Within r2SCAN+rVV10, tetragonal PuCl4F in I4/m, tetragonal is found to have a net spin moment of 0.00 μ_B/atom. Within r2SCAN+rVV10, triclinic C16H18N4Na2O12V2 in P-1, triclinic is found to have a net spin moment of 0.00 μ_B/atom. orthorhombic Y6Ru2Bi in Immm, orthorhombic was studied in DFT-r2SCAN, where its net spin moment equals 0.05 μ_B/atom. monoclinic V5Ru6Si in P2/m, monoclinic was studied in DFT-r2SCAN, where its net spin moment equals 0.00 μ_B/atom. Within DFT-r2SCAN, orthorhombic manganese silicon nitride (MnSiN2) in Pna2_1, orthorhombic is found to have a net spin moment of 0.00 μ_B/atom. trigonal Ti3NbZn8 in P3m1, trigonal was studied in DFT-r2SCAN, where its net spin moment equals 0.00 μ_B/atom. NiPt2Au in R-3m was studied in DFT-r2SCAN, where its net spin moment equals 0.39 μ_B/atom. orthorhombic Fe6B2P in Immm, orthorhombic was studied in DFT-r2SCAN, where its net spin moment equals 1.50 μ_B/atom.